We ran HSE06 on lead niobium gallium antimonide (PbNb2GaSb2) (space group P-4m2, #115) (on the lattice of GeNb2GaSb2) (remark: without LO-TO splitting) and found that its highest phonon wavenumber at q = 0 (without LO–TO splitting) is 262 cm⁻¹.
When gallium bismuth oxide (GaBiO4) (space group Cmmm, #65) is calculated with PBEsol+D3(BJ) (remark: without LO-TO splitting), the highest phonon wavenumber at q = 0 (without LO–TO splitting) is 696 cm⁻¹.